Al<sub>2</sub>As<sub>4</sub>Ga<sub>5</sub>Sb<sub>3</sub> (space group R3m), -0.5% biaxial strain in the (10-10) plane by HISS => volume per atom 24.9 Å3/atom